Calculated properties

1. metallic lithium (Li) (Fm-3m): PBEsol lattice constant a 4.311 Å, density 0.575 g/cm³, mean distance to the nearest neighbour 3.049 Å, mean distance from Li to its 12 nearest neighbours 3.049 Å; vs observed: a = 4.4 Å (fcc A1, cold-worked at 78 K), density 0.5445 g/cm³ (ccp, 78 K)